Calculated properties

V4W5Cr in P4/mmm / DFT (r2SCAN) / unscreened plasma energy of free electrons: 6.82 eV / least unscreened plasma energy over polarisations: 6.19 eV / lowest plasmon: 12.19 eV / sunlight absorbed by an opaque piece: 36 % / daylight through a 10 nm film: 17 % / width of hyperbolic range: 0.00 eV
LaPt2Au10 in Fmmm / DFT (r2SCAN) / unscreened plasma energy of free electrons: 4.50 eV / least unscreened plasma energy over polarisations: 3.54 eV / plasmonic quality −ε1/ε2 at 633 nm: 0.22 / sunlight absorbed by an opaque piece: 38 % / daylight through a 10 nm film: 25 % / width of hyperbolic range: 0.00 eV
Zr6CoPd in I4/mmm / DFT (r2SCAN) / unscreened plasma energy of free electrons: 3.51 eV / least unscreened plasma energy over polarisations: 3.17 eV / lowest plasmon: 15.87 eV / plasmonic quality −ε1/ε2 at 633 nm: 0.36 / sunlight absorbed by an opaque piece: 36 % / daylight through a 10 nm film: 22 %
Y3NbN4 in Cmmm / DFT (r2SCAN) / unscreened plasma energy of free electrons: 4.73 eV / least unscreened plasma energy over polarisations: 4.31 eV / lowest plasmon: 2.05 eV / width of clear window above plasmon: 0.28 eV / plasmonic quality −ε1/ε2 at 633 nm: 0.50 / sunlight absorbed by an opaque piece: 49 %
La2NiCu3Sb4 in P-4m2 / DFT (r2SCAN) / unscreened plasma energy of free electrons: 4.38 eV / least unscreened plasma energy over polarisations: 1.74 eV / lowest plasmon: 14.15 eV / plasmonic quality −ε1/ε2 at 633 nm: 0.10 / sunlight absorbed by an opaque piece: 43 % / daylight through a 10 nm film: 26 %
YMgRh in P-62m / DFT (r2SCAN) / unscreened plasma energy of free electrons: 3.41 eV / least unscreened plasma energy over polarisations: 3.35 eV / lowest plasmon: 11.74 eV / plasmonic quality −ε1/ε2 at 633 nm: 0.20 / sunlight absorbed by an opaque piece: 38 % / daylight through a 10 nm film: 23 %
YPd5P in P4/mmm / DFT (r2SCAN) / unscreened plasma energy of free electrons: 3.30 eV / least unscreened plasma energy over polarisations: 3.22 eV / sunlight absorbed by an opaque piece: 45 % / daylight through a 10 nm film: 19 % / width of hyperbolic range: 0.00 eV / mean interband ε2 from 800 to 2500 nm: 22
Cs2PtHg in P-3m1 / DFT (r2SCAN) / unscreened plasma energy of free electrons: 2.92 eV / least unscreened plasma energy over polarisations: 1.38 eV / lowest plasmon: 5.45 eV / sunlight absorbed by an opaque piece: 62 % / daylight through a 10 nm film: 67 % / width of hyperbolic range: 0.52 eV
La2Ir4AlSn3 in P-4m2 / DFT (r2SCAN) / unscreened plasma energy of free electrons: 3.63 eV / least unscreened plasma energy over polarisations: 2.69 eV / lowest plasmon: 14.52 eV / sunlight absorbed by an opaque piece: 45 % / daylight through a 10 nm film: 27 % / width of hyperbolic range: 0.00 eV
Ca2Cu4Zn3Al in P-4m2 / DFT (r2SCAN) / unscreened plasma energy of free electrons: 5.93 eV / least unscreened plasma energy over polarisations: 4.88 eV / lowest plasmon: 11.63 eV / plasmonic quality −ε1/ε2 at 633 nm: 2.2 / sunlight absorbed by an opaque piece: 19 % / daylight through a 10 nm film: 38 %
Ag6Zn5Ga in Cmmm / DFT (r2SCAN) / unscreened plasma energy of free electrons: 8.34 eV / least unscreened plasma energy over polarisations: 8.14 eV / lowest plasmon: 10.99 eV / plasmonic quality −ε1/ε2 at 633 nm: 0.84 / sunlight absorbed by an opaque piece: 20 % / daylight through a 10 nm film: 27 %
Fe2WAl in P4/mmm / DFT (r2SCAN) / unscreened plasma energy of free electrons: 3.44 eV / least unscreened plasma energy over polarisations: 2.50 eV / lowest plasmon: 21.65 eV / sunlight absorbed by an opaque piece: 44 % / daylight through a 10 nm film: 22 % / width of hyperbolic range: 0.00 eV